First-principles data

- ZrB2 (space group #191), interstitial Ag (Ag_i) diffusion: DFT (r2SCAN) (remark: not checked against measurements; may not be converged with the cell's size; a lower path may be missing) dissolution energy of Ag at the rate-limiting saddle point (reference: bulk silver) 13.58 eV
- HfB2 (space group #191), interstitial Os (Os_i) diffusion: RPBE on r2SCAN geometries (remark: not checked against measurements; may not be converged with the cell's size) dissolution energy of Os at the rate-limiting saddle point (reference: bulk osmium) 13.22 eV